HfZrGe2O8 (space group Pm)
functional: PBE0
theoretical widest gap near the Fermi level: 4.599 eV
theoretical gap between filled and empty levels: 4.599 eV

hexagonal Sc$_6$PdSi$_2$ (space group No. 189)
functional: TM
theoretical band gap: 0.00 eV

monoclinic SiGe$_5$O$_{12}$ (space group No. 8)
functional: r²SCAN
mean electron effective mass: 0.45 m_e

tetragonal Pt$_3$AuZn$_4$ (space group No. 123)
functional: PBEsol
formation energy: -0.48 eV/atom

tetragonal Ru$_2$CoCuAl$_2$ (space group No. 123), (110)-oriented surface, film 8.2 angstroms in thickness
functional: HSE06
remark: doubtful: it includes the strain energy of another functional's geometry
surface energy: 2.09 J/m2

SrPdP (space group P63/mmc), (11-20) surface, 6.1 Å film
functional: r2SCAN+SOC
work function: 3.25 eV

MnCo4Al5 (space group P4/mmm), (110) surface, 8.0 Å film
functional: HISS
net magnetic moment: 0.87 μB/atom

cubic ZrNi$_4$Ag (space group No. 216), Cu atom occupying an Ag lattice site, 1-in-4 replacement
functional: optB88-vdW
density of states within about 0.4 eV of the Fermi level: 0.746 states/eV per atom

orthorhombic MnFe$_2$Co (space group No. 25), (110)-oriented surface, film 10.2 angstroms in thickness
functional: PET-OMat-S (machine-learned potential)
surface energy: 2.62 J/m2

cubic RhAg$_7$ (space group No. 225)
functional: r²SCAN
lattice constant a: 8.122 Å

Pt2Pd2Ni5 (space group C2/m), (100) surface, 15.6 Å film
functional: HISS
remark: doubtful: the cells may be in different spin or electronic states, so their differences needn't come from the stated change
net magnetic moment: 0.67 μB/atom

trigonal Mg$_3$Cu$_2$Zn$_2$P$_4$ (space group No. 164), neutral Cu-on-Zn antisite defect, 33-atom supercell, elemental reference states
functional: r2SCAN+D3(BJ)-ATM
formation energy: 0.00 eV

RbLaTl₂Br₆ (space group R3)
functional: HSE06
theoretical widest gap near the Fermi level: 4.871 eV
theoretical gap between filled and empty levels: 4.871 eV

NbMoS2Se2 (space group P-1), neutral Nb vacancy, 24-atom cell
functional: rVV10
remark: doubtful: it relaxed to a cell whose proportions differ from the given one's by over 8%
density of states within about 0.4 eV of the Fermi level: 0.470 states/eV per atom

1T-niobium diselenide
functional: optB88-vdW
density of states within about 0.4 eV of the Fermi level: 0.570 states/eV per atom

orthorhombic Cu$_4$CaCdSi$_2$Te$_8$ (space group No. 38)
functional: r²SCAN
mean electron effective mass: 0.11 m_e